C11H7AuIN [P-1] by revTPSS => calculated band gap 2.71 eV
Zn4SeSTe2 [#39] by PBEsol+D3 => calculated band gap 1.24 eV
L-Mg2NF by HSE06 => calculated band gap 3.64 eV
AgGaTe2 [P-4m2] by r2SCAN0 => calculated band gap 1.43 eV [experiment: AgGaTe2 (chalcopyrite, I-42d): band gap = 1.32 eV (direct)]